{"compound": "molybdenum", "space_group": "Im-3m, no. 229", "system": "brittle cleavage along a (100) sheet of Zn solutes occupying Mo lattice sites, Zn areal density 2.52 nm⁻², i.e. 1 per 4 in-plane primitive cells, uncharged cell, interlayer spacing 1.58 Å at the cut", "method": "PBEsol on rescaled r2SCAN geometries", "remark": "not checked against measurements; may be of another magnetic state", "change in rigid work of separation per Zn atom relative to the pure crystal [eV]": -2.07, "ideal cleavage strength (rigid separation, estimated at the opening where the r2SCAN stress peaks) [GPa]": 39.1, "relative change in peak traction compared with the pure crystal, estimated at the r2SCAN peak opening [%]": -7.5}